## a bilayer of α-In2Se3 (fourfold side down) on α-In2Se3 (fourfold side up) sliding from AcBbA BcCaB to AcBbA CaAbC stacking, under a vertical pressure of 1 GPa, sites lettered from the bottom, anions in capitals
HSE06-D3(BJ) on r2SCAN+rVV10 geometries results
remark: not checked against measurements; a layer's own planes slip at some shifts, so it may keep its form only by symmetry
change in the electrostatic potential rise from the vacuum below to the vacuum above: 0.1 mV
out-of-plane 2D switchable polarisation (magnitude of ΔPz/2): 0.000 pC/m

## a bilayer of MoSSe (S-Mo-Se from the bottom) sliding from AbA BaB to AbA CbC stacking, sites lettered from the bottom, anions in capitals
HSE06-D3(BJ) on r2SCAN+rVV10 geometries results
remark: not checked against measurements
change in the electrostatic potential rise from the vacuum below to the vacuum above: -14.2 mV
out-of-plane 2D switchable polarisation (magnitude of ΔPz/2): 0.063 pC/m

## a bilayer of WSSe (Se-W-S from the bottom) on MoSSe (S-Mo-Se from the bottom) sliding from AbA BcB to AbA CaC stacking, sites lettered from the bottom, anions in capitals, strained to a common lattice
HSE06-D3(BJ) on r2SCAN+rVV10 geometries results
remark: not checked against measurements
change in the electrostatic potential rise from the vacuum below to the vacuum above: 67.6 mV
out-of-plane 2D switchable polarisation (magnitude of ΔPz/2): 0.299 pC/m

## antiparallel HfS2 homobilayer switching from AbC AcB to AbC BaC stacking by interlayer sliding, biaxially strained by -2%, stacking written from the bottom layer up, anion sites capitalized
HSE06-D3(BJ) on r2SCAN+rVV10 geometries results
remark: not checked against measurements
change in the electrostatic potential rise from the vacuum below to the vacuum above: -77.5 mV
out-of-plane 2D switchable polarisation (magnitude of ΔPz/2): 0.343 pC/m

## antiparallel (AP) bilayer with PtSe2 above HfS2 in the sliding transition from initial AbC AcB to final AbC BaC stacking, stacking listed bottom to top, anions in uppercase, layers strained to a common in-plane lattice constant
HSE06-D3(BJ) on r2SCAN+rVV10 geometries results
remark: not checked against measurements
change in the electrostatic potential rise from the vacuum below to the vacuum above: -73.3 mV
out-of-plane 2D switchable polarisation (magnitude of ΔPz/2): 0.324 pC/m

## bilayer of WSSe (S-W-Se from the bottom) on MoSe2 sliding from AbA BcB to AbA CaC stacking, stacking listed bottom to top, anions in uppercase, layers strained to a common in-plane lattice constant
HSE06-D3(BJ) on r2SCAN+rVV10 geometries results
remark: not checked against measurements
change in the electrostatic potential rise from the vacuum below to the vacuum above: 104.3 mV
out-of-plane 2D switchable polarisation (magnitude of ΔPz/2): 0.462 pC/m

## antiparallel bilayer of SnS2 on H-MoTe2 sliding from AbA BaC to AbA CbA stacking, stacking listed bottom to top, anions in uppercase, layers strained to a common in-plane lattice constant
rev-vdW-DF2 results
remark: not checked against measurements; rough, as the gap is nearly or fully closed
change in the electrostatic potential rise from the vacuum below to the vacuum above: -15.9 mV
out-of-plane 2D switchable polarisation (magnitude of ΔPz/2): 0.070 pC/m

## antiparallel bilayer of boron phosphide on WS2 sliding from AbA Ba to AbA Cb stacking, stacking listed bottom to top, anions in uppercase, layers strained to a common in-plane lattice constant
HSE06-D3(BJ) on r2SCAN+rVV10 geometries results
remark: not checked against measurements
change in the electrostatic potential rise from the vacuum below to the vacuum above: 119.9 mV
out-of-plane 2D switchable polarisation (magnitude of ΔPz/2): 0.531 pC/m

## parallel-aligned MoSe2 bilayer undergoing in-plane interlayer translation from AbA BcB to AbA CaC registry, bottom-up stacking notation, uppercase anions
HSE06-D3(BJ) on r2SCAN+rVV10 geometries results
remark: not checked against measurements
change in the electrostatic potential rise from the vacuum below to the vacuum above: 92.7 mV
out-of-plane 2D switchable polarisation (magnitude of ΔPz/2): 0.411 pC/m

## parallel bilayer of boron phosphide on MoS2 sliding from AbA Bc to AbA Ca stacking, stacking listed bottom to top, anions in uppercase, layers strained to a common in-plane lattice constant
optB86b-vdW results
remark: not checked against measurements; only one of the two stackings is stable, so it can't switch
change in the electrostatic potential rise from the vacuum below to the vacuum above: -21.6 mV
out-of-plane 2D switchable polarisation (magnitude of ΔPz/2): 0.096 pC/m

## an antiparallel bilayer of ZrS2 on H-MoTe2 sliding from AbA BaC to AbA CbA stacking, sites lettered from the bottom, anions in capitals, strained to a common lattice
r2SCAN+rVV10 results
remark: not checked against measurements; rough, as the gap is nearly or fully closed
change in the electrostatic potential rise from the vacuum below to the vacuum above: -30.1 mV
out-of-plane 2D switchable polarisation (magnitude of ΔPz/2): 0.133 pC/m
interlayer binding energy (in AbA CbA stacking): 19.95 meV/Å²
sliding barrier (out of AbA CbA stacking): 22.50 meV per unit cell
sliding barrier per area (out of AbA CbA stacking): 2.002 meV/Å²
energy barrier along the sliding pathway from the AbA BaC-stacked structure: 8.57 meV per unit cell

## antiparallel PtSe2 homobilayer switching from AbC AcB to AbC BaC stacking by interlayer sliding, P⊥ = 8 GPa, sites bottom → top, anions uppercase
HSE06-D3(BJ) on r2SCAN+rVV10 geometries results
remark: not checked against measurements
change in the electrostatic potential rise from the vacuum below to the vacuum above: -344.7 mV
out-of-plane 2D switchable polarisation (magnitude of ΔPz/2): 1.526 pC/m

## a bilayer of H-WSTe (S-W-Te from the bottom) on MoSe2 sliding from AbA BaB to AbA CbC stacking, sites lettered from the bottom, anions in capitals, strained to a common lattice
HSE06-D3(BJ) on r2SCAN+rVV10 geometries results
remark: not checked against measurements
change in the electrostatic potential rise from the vacuum below to the vacuum above: -24.3 mV
out-of-plane 2D switchable polarisation (magnitude of ΔPz/2): 0.108 pC/m

## parallel-aligned MoS2 bilayer undergoing in-plane interlayer translation from AbA BcB to AbA CaC registry, P⊥ = 0.5 GPa, sites bottom → top, anions uppercase
HSE06-D3(BJ) on r2SCAN+rVV10 geometries results
remark: not checked against measurements
change in the electrostatic potential rise from the vacuum below to the vacuum above: 114.3 mV
out-of-plane 2D switchable polarisation (magnitude of ΔPz/2): 0.506 pC/m

## a bilayer of WSSe (Se-W-S from the bottom) on WSe2 sliding from AbA BaB to AbA CbC stacking, sites lettered from the bottom, anions in capitals, strained to a common lattice
HSE06-D3(BJ) on r2SCAN+rVV10 geometries results
remark: not checked against measurements
change in the electrostatic potential rise from the vacuum below to the vacuum above: 5.1 mV
out-of-plane 2D switchable polarisation (magnitude of ΔPz/2): 0.023 pC/m

## antiparallel SnSe2 homobilayer switching from AbC AcB to AbC BaC stacking by interlayer sliding, P⊥ = 8 GPa, sites bottom → top, anions uppercase
HSE06-D3(BJ) on r2SCAN+rVV10 geometries results
remark: not checked against measurements
change in the electrostatic potential rise from the vacuum below to the vacuum above: -170.6 mV
out-of-plane 2D switchable polarisation (magnitude of ΔPz/2): 0.755 pC/m